Simulation summary

r²SCAN predicts that a neutral O vacancy in ilmenite-type MgGeO3 (R-3) (O-rich) has a formation energy before relaxation of 5.91 eV and a ΔM_net of 0.0 Bohr magnetons.
r²SCAN gives a V(Ta)^0 center in Ta14AuS2 (tantalum gold sulfide) (#148) (Wyckoff position 18f (0.03, 0.76, 0.12), in the Ta-rich limit) a formation energy before relaxation of 2.98 eV and a ΔM_net of 0.0 Bohr magnetons.
r²SCAN gives a neutral Ir vacancy in Hf4FeIr3 (I4/mmm) (site 4e at 0 0 0.25, Ir-rich) a formation energy before relaxation of 1.80 eV and a ΔM_net of -0.9 Bohr magnetons.
r²SCAN gives a V(Al)^0 center in Mg7Al22O40 (magnesium aluminum oxide) (#8) (under Al-rich growth conditions, 2a site at x = 0.14, y = 0, z = 0.39) a formation energy before relaxation of 12.45 eV and a ΔM_net of 2.9 Bohr magnetons.
r²SCAN predicts that a V(Se)^0 center in Mo3Se4 (molybdenum selenide) (#148) (Se-rich growth conditions, 6c site at fractional coordinates (0, 0, 0.22)) has a formation energy before relaxation of 2.82 eV and a ΔM_net of 0.0 Bohr magnetons.
r²SCAN gives a V(Al)^0 center in Zr3Al2O (zirconium aluminum oxide) (#213) (aluminum-rich environment) a formation energy before relaxation of 3.47 eV.
r²SCAN predicts that a V(Tm)^0 center in Sb2Si2Tm5 (#64) (under Tm-rich growth conditions, 4a site at x = 0, y = 0, z = 0) has a formation energy before relaxation of 2.31 eV.
r²SCAN gives a V(B)^0 center in Cr2NiB2 (chromium nickel boride) (#71) (boron-rich environment) a formation energy before relaxation of 2.12 eV.
r²SCAN predicts that a V(Mg)^0 center in Mg3Ir intermetallic (#194) (4f site at (1/3, 2/3, 0.58), Mg-rich limit) has a formation energy before relaxation of 2.11 eV and a ΔM_net of 0.0 Bohr magnetons.
r²SCAN predicts that a V(Cu)^0 center in CuHg2InS4 (copper mercury indium sulfide) (#31) (copper-rich environment) has a formation energy before relaxation of 1.29 eV and a ΔM_net of 0.0 Bohr magnetons.
r²SCAN gives a neutral Ga vacancy in GaAl3As4 (P-43m) (Ga-rich) a formation energy before relaxation of 4.34 eV.
r²SCAN gives a V(H)^0 center in Fr2BeH4 (francium beryllium hydride) (#62) (H-rich growth conditions, 4c site at fractional coordinates (0.42, 0.25, 0.6)) a formation energy before relaxation of 1.46 eV and a ΔM_net of 1 Bohr magnetons.